At the r2SCAN meta-GGA level, Ca2 F8 Na1 Zr1 (space group P4/mmm, no. 123) shows an average volume per atom of 12.8 Å^3/atom.
According to r2SCAN meta-GGA, IrSbP (space group P213) has a magnetization M of 0.00 μB/atom.